Calculated properties

| Formula | Symmetry | Theory | Mean electronic relative permittivity | Long-wavelength refractive index (mean over directions) |
|---|---|---|---|---|
| CsK2LiCl4 | Cmmm | r2SCAN | 2.433 | 1.560 |